Task: estimate the DFT-LDA result for Fe incorporated on the Hg sublattice (Fe$_\text{Hg}$) in zinc-blende mercury telluride (1 in every 16 substituted) (remark: doubtful: the moment doesn't fit the electron count, so bands are partly filled on this k-mesh).
Answer: net spin moment of the cell 4.25 μB and largest spin moment on one atom 3.348 μB

Task: estimate the DFT (r2SCAN) result for Y incorporated on the Zr sublattice (Y$_\text{Zr}$) (site 1 of 2) in ordered Hf$_{0.2}$Zr$_{0.8}$Co (space group P4/mmm, tetragonal) (1 in every 16 substituted) (remark: doubtful).
Answer: net spin moment of the cell 18.87 μB and largest spin moment on one atom 1.481 μB